First-principles data

DFT-r2SCAN predicts that a (0001)-oriented surface of hexagonal magnesium titanium nitride Mg₂Ti₃N₂ (P6₃/mmc) has an adsorption energy of whole H2O in r2SCAN of -0.37 eV. DFT-r2SCAN predicts that the (111) surface of Cu2GaS3 (Fdd2) has an adsorption energy of whole H2O in r2SCAN of -0.88 eV. DFT-r2SCAN predicts that a (010)-oriented surface of orthorhombic nickel nitride Ni₅N (Cmmm) has an adsorption energy of whole H2O in r2SCAN of -0.21 eV. DFT-r2SCAN predicts that a (001)-oriented surface of tetragonal V₂RuPd intermetallic (P4/nmm) has an adsorption energy of whole H2O in r2SCAN of -0.32 eV.